Simulation summary

PBEsol run on GaSc2YN4 (space group R3m, #160), point defect Sc(Y) (q = 0), 32-atom cell, from the pure elements (remark: doubtful: it includes the strain energy of another functional's geometry) finished: energy of formation = -0.54 eV
PBE run on SiO2, film with its surfaces parallel to the (001) planes, about 8 Å thick, with Ge for the outermost Si finished: average nearest-neighbour interatomic distance = 1.772 Å, out-of-plane distance between the outermost atoms = 7.165 Å, substituent–host NN distance in the slab = 1.796 Å
PBE run on RbLiS (space group P4/nmm), (100) surface, 8.7 Å film finished: ionisation energy = 3.43 eV
r2SCAN run on TiGe2O6 (space group C2) finished: average electron effective mass = 1.65 m0
r²SCAN+rVV10 run on Hf2ZrTiS8 (space group P2/m), sheet, 2 layers finished: ionisation energy = 6.57 eV
PBE+D3(BJ) run on Al2InP3 (space group Imm2, #44), (010) surface, 5.9 Å film finished: electron affinity χ = 5.22 eV
PBE run on MgCu2-type Al2Ca, point defect Vac(Ca) (q = 0), 24-atom cell finished: average DOS within approximately ±0.4 eV of the Fermi level = 0.539 states/eV per atom
PET-OMat-S (machine-learned potential) run on ZrHfO4 (space group P-4m2, #115), point defect Hf(i) (q = 0), 24-atom cell, from the pure elements finished: energy of formation = 4.24 eV
r2SCAN run on MgKSb (space group P6_3mc, #186), (10-10) surface, 8.3 Å film finished: ionisation energy = 2.65 eV
PBE run on CaGa3Si (space group I4mm), (100) surface, 6.8 Å film finished: average nearest-neighbour interatomic distance = 2.691 Å, geometric slab thickness excluding atomic radii = 4.771 Å, min. internuclear distance = 2.495 Å
PET-OMat-S (machine-learned potential) run on Ni2Fe (space group I4/mmm, #139), (001) surface, 15.9 Å film finished: specific surface energy = 2.30 J m⁻²
PBE run on AlSc3N4 (space group C2/m, #12) finished: calculated minimum direct band gap = 1.359 eV
PBE0 run on Al5AsP4 (space group Cm, #8) finished: calculated bandgap energy = 2.69 eV
PBE+D3(BJ) run on Mg4H2O5 (space group P-3m1, #164) finished: E_f = -2.37 eV atom⁻¹
PBE+D3(BJ) run on Pt2SSe2Te (space group Pm, #6), point defect Vac(Se) (q = 0) (site 1 of 2), 24-atom cell, from the pure elements finished: energy of formation = 2.11 eV
PBE run on TlSr (space group P4/mmm, #123), point defect K(Sr), under +2.4% of biaxial strain in the (001) plane, 1 in 16 (remark: doubtful: it includes the strain energy of another functional's geometry) finished: energy of substitution = 0.91 eV
PBEsol+D3 run on GaAl2In3N6 (space group Cm, #8) finished: E_f = -0.69 eV atom⁻¹
PBE+D3 run on Mg2Sb2Se3S3, two-dimensional crystal (remark: doubtful: it includes the strain energy of another functional's geometry) finished: alloy formation energy referenced to the corresponding MgSbSe3 and MgSbS3 sheets = 1.383 meV per atom
PBEsol run on AlBSb2 (space group R3m, #160), point defect Pb(Al), 1 in 7 finished: energy of substitution = 1.54 eV
PBE run on Ag (space group C2/m, #12) finished: unit-cell parameter a = 4.116 Å, b-axis lattice constant = 4.174 Å, unit-cell parameter c = 2.909 Å, volumetric mass density = 10.05 g/cm3, average nearest-neighbour interatomic distance = 2.909 Å, interaxial angle β in the conventional cell = 134.5 deg; vs lab value: Ag (phase not stated): density = 10.5 g/cm³ (293 K, cubic)
LDA run on TiTe2, Sb substituting for Ti in a sheet, 8.33% Sb finished: WF = 5.00 eV
PBEsol run on Sc4Sb4Se8TeS3, two-dimensional crystal (remark: doubtful) finished: ionisation energy = 4.98 eV
PBE run on Hf3N4 (space group Fd-3m) finished: hole effective mass (harmonic mean over directions) = 0.652 m0
PBEsol run on alpha-CrSr2O4 (space group I4/mmm, #139), (001) surface, 12.5 Å film finished: WF = 2.52 eV
HSE06@PBE run on MgCdTe2 (space group P3m1, #156), (11-20) surface, 4.6 Å film finished: calculated bandgap energy = 3.33 eV
PBEsol run on Na2Mn2AsSb (space group P4mm) finished: unit-cell parameter a = 4.162 Å, unit-cell parameter c = 7.243 Å
WC run on ZnSiO3 (space group C2/m, #12) (remark: doubtful: it includes the strain energy of another functional's geometry) finished: E_f = -2.19 eV atom⁻¹; vs lab value: ZnSiO3 (phase not stated): formation enthalpy = -1260 kJ/mol (298 K)
HSE06@PBE run on rock-salt AgCl, (001) surface, 14.0 Å film finished: electron affinity χ = 4.20 eV; vs lab value: AgCl (Fm-3m): electron affinity = 3 eV
PBE+rVV10L run on CuAu-ordered Ga2AsSb (space group P-4m2) finished: calculated electronic gap between occupied and empty levels = 0.000 eV
r²SCAN+D3(BJ) run on Ga2TeSe (space group P-6m2, #187), point defect Li(i) (q = 0), 32-atom cell, from the pure elements (remark: doubtful) finished: energy of formation = -0.57 eV
PBEsol run on HfSiO4 (space group P2_1/c, #14), (001) surface, 5.0 Å film (remark: doubtful: it includes the strain energy of another functional's geometry) finished: specific surface energy = 1.14 J m⁻²
r2SCAN run on TiZrSe4 (space group P2/m, #10) (remark: doubtful: it includes the strain energy of another functional's geometry) finished: E_f = -1.40 eV atom⁻¹